Compound; System; Method; Interatomic Ir-Cl distance in the activated complex (bond made by the reaction) [Å]; Lower bound on the imaginary frequency of the first-order saddle point [cm-1]
Ir(111) with 5.9×10¹⁴ cm⁻² Cl adsorbed on the terrace; etch step *IrCl3 + *Cl → IrCl4(g) (the Ir is an adatom, and takes Cl from the terrace), 1.02 nm² supercell; r²SCAN+rVV10; 2.66; 99